Simulation summary

## monoclinic Al3BN4 [Cm, No. 8]
LDA results
remark: doubtful: the cell and its end members may not have kept one structure
ΔH_mix relative to AlN (P63mc) and BN (P63mc): 233.9 meV per atom